Computed values

Compound	Symmetry	Case	Functional	Remark	Result	expt.
substrate-free ZrO₂ film 5 cation layers thick, cut parallel to the (110) plane of the cubic Fm-3m crystal	-	symmetry-restricted, without adsorbates	LDA on r²SCAN+rVV10 geometries	not checked against measurements; keeps its phase only while its symmetry is held	γ_surf (mean of both faces) 1.75 J/m²; excess energy over the monoclinic bulk crystal (space group P21/c) 891.1 meV per cation; magnitude of the vacuum potential step across the slab 0.00 eV	-
Rh₂Si	Pnma, No. 62	(101) facet, outer planes as cut: Rh/Rh/Rh/Si at depths of 0.0/0.2/0.4/0.7 Å, number 1 by rising energy of 2 such terminations, which differ deeper down, axes: 5.5 × 3.9 × 7.4 Å	optB88-vdW//rev-vdW-DF2	not checked against measurements	γ_surf (at mid-range chemical potentials) 2.52 J/m²	-
a free-standing (110) film of 8 cation layers cut from polar orthorhombic (Pca21) Hf0.5Zr0.5O2	-	polar axis c, Hf and Zr in alternate planes, with 1 HF taken up on each face per 37 Å² cell	r²SCAN on r²SCAN+rVV10 geometries	not checked against measurements	γ_surf (mean of both faces, relative to the crystal and free HF at 0 K) 0.51 J/m²; total energy referenced to the bulk monoclinic (P21/c) crystal and isolated HF molecules at T = 0 K 201.9 meV per cation; total energy of the corresponding bulk phase relative to the bulk m-phase (P21/c) 55.3 meV per cation; reaction energy per HF taken up by the bare film (negative if exothermic) -2.785 eV	-
free-standing HfO₂ slab (parent phase: monoclinic P21/c, orientation: (011), cation layers: 8)	-	uncapped, biaxial strain: +3%	PBEsol in Quantum ESPRESSO on r²SCAN+rVV10 geometries	not checked against measurements	γ_surf (mean of both faces, relative to the equally strained crystal) 1.49 J/m²	-
freestanding rutile-type SnO₂ (P42/mnm) nanosheet with (100) faces and a thickness of 6 cation layers	-	2×1 slab, coverage of 1 NH₃ per 30 Å² on each face	PBEsol on r²SCAN+rVV10 geometries	not checked against measurements	γ_surf (mean of both faces, relative to the crystal and free NH3 at 0 K) 0.39 J/m²; energy relative to bulk rutile (P42/mnm) and isolated NH₃ at 0 K 124.3 meV per cation; reaction energy per NH₃ taken up by the bare film (negative if exothermic) -1.658 eV	-
copper dialuminide	I4/mcm, No. 140	(001) facet, outer planes as cut: Al4/Cu2/Al4/Cu2 at depths of 0.0/1.2/2.4/3.7 Å, axes: 6.0 × 6.0 × 4.9 Å	rev-vdW-DF2	not checked against measurements	γ_surf (at mid-range chemical potentials) 1.05 J/m²; γ_surf (Al-poor limit) 1.08 J/m²; γ_surf (Al-rich limit) 1.03 J/m²	-
(010)-oriented freestanding β-Ga₂O₃ (C2/m) film 10 cation layers thick	-	hkl in the 12.2 × 3.0 × 5.8 Å cell setting, 7 HF/69 Å² adsorbed on each face	r²SCAN+rVV10	not checked against measurements	γ_surf (mean of both faces, relative to the crystal and free HF at 0 K) -1.05 J/m²; energy relative to the bulk β (C2/m) phase and free HF at 0 K -225.9 meV per cation; reaction energy per HF taken up by the bare film (negative if exothermic) -1.743 eV	-
lead	Fm3̄m, No. 225	(100) facet, reconstruction not included	r²SCAN+rVV10 on rescaled PBEsol geometries	not checked against measurements	γ_surf 0.50 J/m²	Pb (fcc, Fm-3m): mean surface energy 0.56 J/m²